Simulation summary

crystal  system  method  remark  result
a-SiO$_{2}$ with an OH site density of 4.1 sites/nm²  reaction MoOF4 → MoOF3* + F* at a full inhibitor layer of (dimethylamino)trimethylsilane (bound by SiMe3(NMe2) + H* → SiC3H9* + C2H7N; 2.8 per nm²), supercell area of 1.45 nm²  r2SCAN+rVV10  an unconfirmed saddle; one patch of a glass that a learned potential made; the slab has a lower form  reacting Mo-O distance at the transition state 2.12 angstrom; reacting F-Si distance at the transition state 2.10 angstrom; reacting Mo-F distance at the transition state 1.99 angstrom; reacting O-Si distance at the transition state 1.73 angstrom
a-Al$_{2}$O$_{3}$ with an OH site density of 7.2 sites/nm²  reaction MoCl5 → MoCl4* + Cl* at a full inhibitor layer of methanesulfonic acid (bound by MeSO3H + OH* → CH3SO3* + H2O; 3.6 per nm²), less one molecule per cell,, supercell area of 1.11 nm²  r2SCAN+rVV10  an unconfirmed saddle; one patch of a glass that a learned potential made; the slab has a lower form  reacting Mo-O distance at the transition state 1.97 angstrom; reacting Cl-Al distance at the transition state 2.54 angstrom; reacting Mo-Cl distance at the transition state 2.54 angstrom; reacting O-Al distance at the transition state 1.88 angstrom
a-Si$_{3}$N$_{4}$ slab terminated by NH$_{2}$ (4.3 nm⁻²) and NH (4.3 nm⁻²)  reaction [C5H7O2]* + MoOF4 → F* + [C5H7O2]MoOF3 at a full inhibitor layer of acetylacetone (enol) (bound by Hacac + NH2* → C5H7O2* + NH3; 3.4 per nm²), supercell area of 1.16 nm²  r2SCAN+rVV10  one patch of a glass that a learned potential made; the slab has a lower form  reacting Mo-O distance at the transition state 2.21 angstrom; reacting F-Si distance at the transition state 2.36 angstrom; reacting Mo-F distance at the transition state 1.97 angstrom; reacting O-Si distance at the transition state 1.97 angstrom